First-principles data

According to MACE-MPA-0 (machine-learned potential), SnSi$_2$O$_6$ in C2, no. 5 has a mean atomic volume of 14.9 Å^3/atom.